| Compound | Space group | System | Functional | Result |
|---|---|---|---|---|
| Rh1 Ta5 (0 1 0) | Cmmm | 20.3 Å film | PBEsol | work function 4.8 eV |
| Ir8 Pt1 (1 0 0) | I4/mmm | 4.1 Å film | HSE06 | calculated band gap 0.0 eV |
| As1 Bi1 La1 Ni2 (1 0 0) | P4/nmm | 4.4 Å film | LDA | calculated band gap 0.0 eV |
| Ag1 Mg1 Sr1 | - | (100) thin film, about 8 Å thick (on the ordered crystal's own axes) | LDA | work function 3.6 eV |
| B2 CoFe | - | As_Co center, 1 in 16 | BEEF-vdW | density of states within about 0.4 eV of the Fermi level 0.843 states/eV per atom; spin polarisation near the Fermi level -61.32 %; net spin moment of the cell 67.22 μB; largest spin moment on one atom 2.687 μB |
| As2 Hf1 Ni1 (0 0 1) | Pnma | 6.5 Å film | r2SCAN+rVV10 | density of states within about 0.2 eV of the Fermi level 0.554 states/eV per atom |
| Co2 Ga1 Hf1 | Fm3̄m | V_Ga× center, 32-atom cell, from the pure elements | SOGGA11 | formation energy 3.0 eV |
| zirconium(IV) silicate | I4₁/amd | Rh_Si center, 1 in 6 | SevenNet-0 (machine-learned potential) | substitution energy 8.6 eV |